Computed values

AlN (aluminum nitride) (P6₃mc), ordered alloy with Mn substituting for 1 of 8 Al atoms, wurtzite structure, neutral Al7MnN8 cell of symmetry P3m1, in shear on (10-10) along [-12-10], other stresses relaxed | r2SCAN meta-GGA | volumetric strain at a shear strain of 21% -2.6 % | volumetric strain at a shear strain of 21.9% -3.0 % | volumetric strain at a shear strain of 22.8% -3.3 % | volumetric strain at a shear strain of 24.5% -4.2 %
Si (Fd-3m), ordered alloy with Ge on 1 of 16 Si sites, neutral Si15Ge cell of symmetry F-43m, in tension along [111], other stresses relaxed | r2SCAN meta-GGA | volume change at 15% tensile strain 11.7 % | volume change at 17.5% tensile strain 13.8 % | volume change at 20% tensile strain 15.9 % | volume change at 22.5% tensile strain 18.3 %